Calculated properties

Within r2SCAN+rVV10, the (1-10) surface of Ag4Hg3Sn2Se9 in P1 is found to have a surface energy γ of 0.33 J m-2.
Within r2SCAN+U, titanium dioxide (TiO2) in P-31m is found to have a formation energy per atom of -3.21 eV atom⁻¹. Experimentally, TiO2 (rutile, P42/mnm) has a formation enthalpy of -218 kcal/mol (298 K).